Simulation summary

LC-ωPBE predicts that a Si dangling bond (backed by three O) near the interface of nitrided SiO2 on Si(001) (5.8 Å into the amorphous SiO2 from interface 1, total charge 0, reaction: Si• + H2 → Si-H + H) (remark: one path at one site in one model; the same calculation in HSE06 missed its lab check) has an activation barrier in the forward direction of 0.44 eV, a reverse energy barrier of 0.31 eV and a reaction energy of 0.13 eV.